Computed values

HCN on Si-precovered (3.9 nm⁻²), Si-terminated NbSi₂(101̄2), simulation cell of 1.53 nm² in the surface plane by rev-vdW-DF2 (remark: the search may have missed a lower arrangement of the layer) → nearest surface Si distance from adsorbate C 1.93 Å, nearest surface Si distance from adsorbate N 1.81 Å, nearest surface Nb distance from adsorbate N 2.25 Å, carbon–hydrogen bond length in the adsorbate 1.11 Å, carbon–nitrogen bond length in the adsorbate 1.51 Å
CH₃N(CH₃)CH₂C(CH₃)O on δ-Ni₂Si(100) in the b < a < c setting, Ni-terminated, precovered with Si (15.3 nm⁻²), simulation cell of 1.05 nm² in the surface plane by rev-vdW-DF2 (remark: the surface itself rearranges) → nearest surface Si distance from adsorbate C 1.98 Å, nearest surface Si distance from adsorbate O 1.69 Å, nearest surface Si distance from adsorbate N 2.14 Å, longest C-C bond length in the adsorbate 1.55 Å, carbon–oxygen bond length in the adsorbate 1.44 Å, largest C-N bond length inside the adsorbate 1.51 Å
CO adsorbed on Si-terminated IrSi(011) (axes b < a < c) carrying 15.3 preadsorbed Si per nm², simulation cell of 1.57 nm² in the surface plane by rev-vdW-DF2 (remark: the surface itself rearranges; the layer is metastable) → nearest surface Si distance from adsorbate C 1.91 Å, nearest surface Si distance from adsorbate O 1.68 Å, carbon–oxygen bond length in the adsorbate 1.43 Å
cyclo[C(CH)CCHCHCH] adsorbed on Si-terminated ZrSi2(021) (axes c < a < b) by rev-vdW-DF2 → nearest surface Si distance from adsorbate C 1.83 Å, nearest surface Zr distance from adsorbate C 2.49 Å, longest C-C bond length in the adsorbate 1.50 Å